First-principles data

crystal  space group  system  theory  remark  result
Ba₂MgS₃  P3̄m1  -  DFT (PBEsol)  -  static dielectric constant ε_0 17
AlIn₂N₄Sc  Amm2  at p = 4 GPa  DFT (PBEsol)  without LO-TO splitting  maximum zone-center phonon frequency (no LO-TO splitting) 662 cm-1
Ba₂LaNbO₆  R3̄  (0001) in-plane biaxial strain of +1.6%  r2SCAN meta-GGA  -  E_strain 5.736 meV/atom; mean biaxial stress (tension positive) 3.541 GPa
AlCuPt₂  Fm3̄m  -  DFT-LDA  -  frequency of the lowest Γ-point optical mode (negative values denote imaginary frequencies) 114.4 cm-1